Calculations on Cd5Ga3 (Pmmm) (+1% biaxial strain in the (010) plane) with PET-MAD-S 1.6 (machine-learned potential) yield an energy relative to the unstrained structure of 0.767 meV atom⁻¹ and a ⟨σ_∥⟩ (tension positive) of 0.590 GPa.

Calculations on ordered InSb0.25As0.5P0.25 (P-42m, No. 111) ((110)-plane biaxial strain: -1%) with SevenNet-0 (machine-learned potential) yield an energy relative to the unstrained structure of 1.154 meV atom⁻¹ and a ⟨σ_∥⟩ (tension positive) of -0.607 GPa.

Calculations on MgCdSn2O6 (Pmn21) (-1.5% biaxial strain in the (001) plane) with MACE-MPA-0 (machine-learned potential) yield an energy relative to the unstrained structure of 5.008 meV atom⁻¹ and a ⟨σ_∥⟩ (tension positive) of -4.598 GPa.

Calculations on MgCoO2 (Pmn21, No. 31) ((010)-plane biaxial strain: +1%) with PET-OMat-S (machine-learned potential) yield an energy relative to the unstrained structure of 1.214 meV atom⁻¹ and a ⟨σ_∥⟩ (tension positive) of 1.557 GPa.

With PBEsol, we obtain for D019 yttrium trialuminide ((0001)-plane biaxial strain: -2.4%) (remark: doubtful) an energy relative to the unstrained structure of 11.12 meV atom⁻¹.

Calculations on bilayer strontium ruthenate (I4/mmm, No. 139) (under uniaxial strain of +2% in the [100] direction, other dimensions fixed) with MACE-MPA-0 (machine-learned potential) yield an energy relative to the unstrained structure of 2.965 meV atom⁻¹ and a longitudinal stress in uniaxial tension (+) or compression (−) of 3.446 GPa.

Calculations on In2GeSiO7 (Cm, No. 8) ((001)-plane biaxial strain: +1%) with PBEsol yield an energy relative to the unstrained structure of 0.981 meV atom⁻¹ and a ⟨σ_∥⟩ (tension positive) of 1.561 GPa.

Calculations on Ta2MoCo9 (R3m) (-0.8% biaxial strain in the (0001) plane) with EAM (force field) yield an energy relative to the unstrained structure of 1.864 meV atom⁻¹ and a ⟨σ_∥⟩ (tension positive) of -3.112 GPa.